Within r2SCAN+rVV10, LaOs4B4 [P42/n] is found to have a calculated density of 13.55 g/cm^3, an energy relative to competing phases of -34 meV atom⁻¹, a cohesive energy of the solid of 7.51 eV/atom and a N(E_F) of 0.68 per eV per atom. Within DFT-r2SCAN, aluminum silicide (AlSi31) [I-43m, #217] is found to have a calculated density of 2.29 g/cm^3, an energy relative to competing phases of 32 meV atom⁻¹, a cohesive energy of the solid of 4.60 eV/atom and a N(E_F) of 0.13 per eV per atom. Measurements on ReB2 (P63/mmc) find a density of 12.68 g/cm³ (hexagonal, theoretical density). hexagonal rhenium diboride [P6_3/mmc, #194] was studied in r2SCAN+rVV10, where its calculated density equals 12.72 g/cm^3, its energy relative to competing phases equals -92 meV atom⁻¹, its cohesive energy of the solid equals 7.24 eV/atom and its N(E_F) equals 0.20 per eV per atom. In the lab, TiAl3 (I4/mmm) shows a density of 3.4 g/cm³. Within r2SCAN+rVV10, D022 TiAl3 [I4/mmm] is found to have a calculated density of 3.43 g/cm^3, an energy relative to competing phases of 10 meV atom⁻¹, a cohesive energy of the solid of 4.47 eV/atom and a N(E_F) of 0.39 per eV per atom. In the lab, Os2B3 (P63/mmc) shows a density of 14.48 g/cm³ (hexagonal, theoretical density). osmium boride (Os2B3) [P6_3/mmc, #194] was studied in r2SCAN+rVV10, where its calculated density equals 14.42 g/cm^3, its energy relative to competing phases equals -30 meV atom⁻¹, its cohesive energy of the solid equals 7.49 eV/atom and its N(E_F) equals 0.16 per eV per atom. As measured, Mo2B (I4/mcm) has a density of 9.2 g/cm³ (tetragonal, 298 K). Within r2SCAN+rVV10, CuAl2-type dimolybdenum boride is found to have a calculated density of 9.29 g/cm^3, a cohesive energy of the solid of 6.44 eV/atom and a N(E_F) of 0.655 per eV per atom. As measured, NbB2 (P6/mmm) has a density of 6.97 g/cm³ (hexagonal) and a cohesive energy of 7.05 eV per atom (hexagonal, atomization energy from thermochemical data at 298 K). AlB2-type niobium diboride was studied in r2SCAN+rVV10, where its calculated density equals 6.88 g/cm^3, its energy relative to competing phases equals -72 meV atom⁻¹, its cohesive energy of the solid equals 7.20 eV/atom and its N(E_F) equals 0.33 per eV per atom. YSiI [P-3m1, #164] was studied in r2SCAN+rVV10, where its calculated density equals 4.92 g/cm^3, its energy relative to competing phases equals -13 meV atom⁻¹, its cohesive energy of the solid equals 4.71 eV/atom and its N(E_F) equals 0.26 per eV per atom.